Antisite disorder in ScAl [Pm-3m] (long-range order parameter 0.00, where 1 is ordered and 0 random, begun with parallel moments, atoms at rest, averaged over directions) was studied in LDA + Kubo-Greenwood on PBEsol geometries (remark: not checked against measurements; the lattice partly rebuilt itself on relaxing; a cell changed shape, which a film might not allow; relaxed without spin), where its single-spin-channel residual resistivity ρ_0 (spin parallel to the initial magnetisation) equals 340 micro-ohm cm and its residual electrical resistivity of the down-spin subband alone (initial moments taken as spin up) equals 340 micro-ohm cm. Ni72Al18O10 (amorphous) (melt-quench structure, initially aligned spins, no thermal disorder) was studied in r²SCAN + Kubo-Greenwood on PBEsol geometries (remark: the same calculation in PBEsol missed its lab check on glasses; its elements have begun to separate, so it may depend on the cell's size; this functional tends to overestimate metals' moments; a learned potential made the glass), where its spin-channel residual resistivity, parallel to the starting moments equals 150 micro-ohm cm and its spin-down residual resistivity, down being antiparallel to the initial moments equals 260 micro-ohm cm. Randomly placed interstitial O atoms in VSi2 [P6222] (5.8 per 100 lattice sites, begun with parallel moments, atoms at rest, averaged over directions) was studied in LDA + Kubo-Greenwood on PBEsol geometries (remark: not checked against measurements; the host has few or slow carriers, so it may be off severalfold; the interstitials may not be on their most stable site; another site could change it twofold or more; not fully relaxed), where its single-spin-channel residual resistivity ρ_0 (spin parallel to the initial magnetisation) equals 390 micro-ohm cm and its residual electrical resistivity of the down-spin subband alone (initial moments taken as spin up) equals 390 micro-ohm cm. Randomly placed Os atoms on Si sites in OsSi [Pm-3m] (6.1 per 100 lattice sites, or 12% of the Si sites, begun with parallel moments, atoms at rest, averaged over directions) was studied in LDA + Kubo-Greenwood on PBEsol geometries (remark: spin-orbit coupling, which is left out, would probably raise it; relaxed without spin), where its single-spin-channel residual resistivity ρ_0 (spin parallel to the initial magnetisation) equals 310 micro-ohm cm and its residual electrical resistivity of the down-spin subband alone (initial moments taken as spin up) equals 310 micro-ohm cm.